compound & system & functional & remark & E_rel (reference: polar phase) [meV per 10-atom cell] \\
\hline
a CuInP2S6-type monolayer of AgScP2Se6 & in a form with no polar shift, on the polar form's lattice & r2SCAN & not checked against measurements; it has no polar well & -0.03 \\